Simulation summary

| crystal | space group | system | method | remark | hole effective mass mh* harmonically averaged over directions [mₑ] |
|---|---|---|---|---|---|
| PbMn2Br6 | C2/m | sheet, 2 layers | r²SCAN+D3(BJ) | doubtful | 0.870 |